{"compound": "reaction in which aqueous H2O2 retains its O–O bond while splitting the Ti–N bond of a Ti(OH)3-NHTi(OH)3 cluster mimicking an oxidized titanium nitride surface", "system": "3 additional explicit water molecules, 1 M etchant, pathway in which the metal first binds the incoming group", "method": "LC-ωPBE-D3(BJ)/SMD//B3LYP-D4", "remark": "this method missed its lab check; includes the metal's uptake of water; the metal may hold too few waters; forms with a further bridge, which can be much lower, were left out", "Gibbs energy of the reactant complex relative to the separated reactants (25 °C) [kJ/mol]": -15.7, "Gibbs energy of the first transition state relative to the separated reactants (Ti-O forms, 25 °C) [kJ/mol]": -17.4, "Gibbs energy of the first intermediate relative to the separated reactants (with the bond whole and a new group other than water on the metal, 25 °C) [kJ/mol]": -20.2, "Gibbs energy of the second transition state relative to the separated reactants (H transfer, 25 °C) [kJ/mol]": -12.9, "Gibbs energy of the second intermediate relative to the separated reactants (with the bond whole and a new group other than water on the metal, 25 °C) [kJ/mol]": -36.2, "Gibbs energy of the third transition state relative to the separated reactants (H transfer, 25 °C) [kJ/mol]": -33.6}
{"compound": "near-interface N vacancy complexed with 2 H atoms at Al2O3/Al0.25Ga0.75N(0001)", "system": "Al2O3/Al0.25Ga0.75N interface 1, gallium-polar (0001) orientation of the Al0.25Ga0.75N, 1.5 Å into the Al0.25Ga0.75N", "method": "r²SCAN", "remark": "one site in one model; the defect moves or rebonds away from this site; its depth differs with its charge; not checked against measurements", "passivation reaction energy (negative if exothermic) exchanging atoms with H2 molecules (Fermi level at mid-gap of Al0.25Ga0.75N) [eV]": 0.87}